{"compound": "polar orthorhombic (Pca2_1) ZrO2, Al on 12.5% of cation sites, Ge on 6.25% of cation sites, compensating O vacancies on 3.12% of O sites", "system": "stress-free, one quasi-random Zr26Al4Ge2O62 cell, single domain, axis 1 the long one and 3 along the polarization as counted from fluorite", "method": "HSE06 hybrid DFT", "remark": "not checked against measurements; the polar phase is strongly distorted; uncertain, as one strain is very soft", "d33 [pm/V]": -6.5, "d31 [pm/V]": -12.0, "d32 [pm/V]": -1.0, "d15 [pm/V]": -3.1, "d24 [pm/V]": 2.6}
{"compound": "Pca2₁ ZrO2 with 12.5% Ti on the cation sites", "system": "stress-free, one quasi-random Zr28Ti4O64 cell, single domain, axis 1 the long one and 3 along the polarization as counted from fluorite", "method": "r2SCAN meta-GGA", "remark": "not checked against measurements; uncertain, as one strain is very soft", "d33 [pm/V]": -4.1, "d31 [pm/V]": -22.1, "d32 [pm/V]": -4.2, "d15 [pm/V]": -11.4, "d24 [pm/V]": 9.9}